compound	system	functional	remark	result
hydroxylated monoclinic HfO2(-111), with 2.3 terminal OH and 2.3 bridging OH per nm²	Cl atom (bonded to Hf of the surface) of reacted SOCl2 (split into ClOS (on Hf and O) and Cl (on Hf)), coverage 0.76 per nm²	HSE06 ΔSCF on r2SCAN+rVV10 geometries	not checked against measurements; other products may be lower	Cl 2p3/2 binding energy minus that of Cl bonded to S in gaseous SOCl2 -3.25 eV
OH-terminated amorphous SiO2 (4.1 OH nm⁻²)	Cl atom (in Cl2HOSi; bonded to Si; one of 2 alike) of the adsorbed product of the step O-SiCl3* + H2O → O-SiCl2(OH)* + HCl (earlier: SiCl4 binds at O-H and loses Cl as HCl), coverage 0.69 × 10¹⁴ cm⁻²	r2SCAN ΔSCF on r2SCAN+rVV10 geometries	not checked against measurements; one small patch, and a learned potential made the glass; the surface is metastable, as it has a lower form; the product may have lower forms	Cl 2p3/2 binding energy minus that of Cl bonded to Si in gaseous SiCl4 -0.80 eV; Cl 2p3/2 initial-state shift vs. Si-bound Cl in SiCl4(g) -0.40 eV; electronic relaxation part of the chlorine 2p3/2 XPS shift, referenced to Cl attached to Si in SiCl4 vapour -0.40 eV